Calculated properties

| Compound | Symmetry | Theory | Remark | Mixing enthalpy with respect to Pmm2 Sn3ZnO4 and Pmm2 Ge3ZnO4 [meV atom⁻¹] |
|---|---|---|---|---|
| SnGe2ZnO4 | Pmm2, #25 | rev-vdW-DF2 | doubtful: it includes the strain energy of another functional's geometry | 11.08 |